Task: estimate the PBEsol ΔSCF on r²SCAN+rVV10 geometries result for an Al atom (in C3H7AlO; bonded to O, and to 3 O of the surface) of the adsorbed product of the step O-H* + O-AlMe(OiPr)* → (O)2Al(OiPr)* + CH4 (earlier: AlMe2(OiPr) monomer binds at O-H and loses Me as CH4) on hydroxyl-covered (0001) face of alpha-Al₂O₃ bearing 15.3 bridged OH groups per square nanometre (coverage 0.73 per nm²) (remark: its lab check passed, but had no case like this; the product may have lower forms).
Answer: core-level Al 2p3/2 binding-energy shift (relative to the substrate's own line) 0.21 eV

Task: estimate the PBEsol ΔSCF on r²SCAN+rVV10 geometries result for an Al atom (in C2H7AlN; bonded to N and C, and to 2 N of the surface) of the adsorbed product of the step N-AlEt2* + NH3 → N-AlEt(NH2)* + C2H6 (earlier: AlEt3 monomer binds at N-H and loses Et as C2H6) on AlN(10-10), with one NH2 on each top Al and one H on each top N (coverage 1.08 per nm²) (remark: not checked against measurements; the product may have lower forms).
Answer: core-level Al 2p3/2 binding-energy shift (relative to Al bonded to 3 C in gaseous AlEt3) -1.81 eV

Q: What does RPBE ΔSCF on r²SCAN+rVV10 geometries give for a surface Al atom (bonded to 6 Ni and 2 Al, and to F of the adsorbate; 0.2 Å above the adsorbate-free surface's top heavy atom; one of 2 alike) beside intact adsorbed SiF4 on clean NiAl(110) slab (coverage 1.08 per nm²) (remark: its lab check passed, but had no case like this; partly dissociated, with a bond stretched by over 18%)?
A: The core-level Al 2p3/2 binding-energy shift (relative to the substrate's own line) is 0.59 eV.

Task: estimate the PBEsol ΔSCF on r²SCAN+rVV10 geometries result for a surface Al atom (bonded to 6 Ru and 4 Al, and to Cl and P of the adsorbate; level with the adsorbate-free surface's top heavy atom; one of 2 alike) beside reacted PCl3 (split into P (on Al and Ru) and 3 × Cl (on Al and Ru)) on clean RuAl(110) slab (coverage 1.00 per nm²) (remark: its lab check passed, but had no case like this; other products may be lower).
Answer: core-level Al 2p3/2 binding-energy shift (relative to the substrate's own line) 1.05 eV

Task: estimate the PBEsol ΔSCF on r²SCAN+rVV10 geometries result for an Al atom (in C2H6Al; bonded to 2 C, and to 3 Mo of the surface) of reacted AlMe2Cl (split into C2H6Al (on Mo) and Cl (on Mo)) on bare Mo(110) (coverage 0.89 per nm²) (remark: not checked against measurements; other products may be lower).
Answer: core-level Al 2p3/2 binding-energy shift (relative to Al bonded to 2 C and Cl in gaseous AlMe2Cl, after adding the adsorbate-free surface's work function) -3.38 eV

Task: estimate the PBEsol ΔSCF on r²SCAN+rVV10 geometries result for an Al atom (bonded to 2 C and Cl, and to O of the surface) of intact adsorbed AlMe2Cl on (0001)-oriented 4H-SiC with a single OH attached to every outermost silicon atom (coverage 1.02 per nm²) (remark: not checked against measurements; an idealized termination).
Answer: core-level Al 2p3/2 binding-energy shift (relative to Al bonded to 2 C and Cl in gaseous AlMe2Cl) -2.38 eV